Computed values

one niobium atom incorporated in MnP-type RhSi at the rhodium lattice site 3.3 Å below the (011) surface terminated by silicon, cell edges b₀ < a₀ < c₀ by BEEF-vdW on rescaled rev-vdW-DF2 geometries (remark: the same calculation in rev-vdW-DF2 missed its lab check on pure metals) => E_f(Nb_Rh) with respect to solid Nb and Rh 1.65 eV
substitutional Sb at the Ni site 4.3 Å below the Al-terminated NiAl(100) surface by RPBE on rescaled rev-vdW-DF2 geometries (remark: the same calculation in rev-vdW-DF2 missed its lab check on pure metals; the clean slab may be magnetic) => formation energy of substitutional Sb on the Ni site relative to SbH3(g) − 3/2 H2(g) and ferromagnetic Ni(s) 2.85 eV